Computed values

When the gas-phase protolysis Ru(C2H5)Cp(CO)2 + CH3SH → Ru(CH3S)Cp(CO)2 + C2H6 is calculated with transition-state theory with Eckart tunneling on ωB97M-V//ωB97X-D3(BJ) (remark: this method missed its lab check on rates), the log10 of the rate constant in cm³ molecule⁻¹ s⁻¹ (100 °C, high-pressure limit) is -40.6, the log10 of the rate constant in cm³ molecule⁻¹ s⁻¹ (200 °C, high-pressure limit) is -35.2, the log10 of the rate constant in cm³ molecule⁻¹ s⁻¹ (300 °C, high-pressure limit) is -31.6 and the log10 of the rate constant in cm³ molecule⁻¹ s⁻¹ (400 °C, high-pressure limit) is -29.0.
When Zn on Si's site in Pd2Si (P-62m) (the lowest of the inequivalent sites) is calculated with PBEsol on r²SCAN geometries (remark: not checked against measurements), the solution energy (against bulk Zn and bulk Si) is 0.83 eV.